{"formula": "MnNiCl₄", "case": "ultrathin sheet", "xc": "PBEsol", "EA [eV]": 5.60}
{"formula": "(0001)-oriented dhcp Ag surface", "case": "4.7 Å thick layer", "xc": "PBE+D4", "remark": "doubtful: the k-mesh, or the interpolation on it, may be too coarse", "density of states within about 0.2 eV of the Fermi energy [states/eV per atom]": 0.292}